formula & space group & functional & static relative permittivity εr screening a point charge \\
\hline
cubic ordered Ga0.875Al0.125P & No. 216 & r2SCAN & 11.2 \\
monoclinic Rb2SiS3 & No. 12 & r2SCAN & 6.8 \\
rhombohedral lanthanum tungsten nitride & No. 161 & r2SCAN & 70.3 \\
orthorhombic LiGe3P3 & No. 55 & r2SCAN & 14.0 \\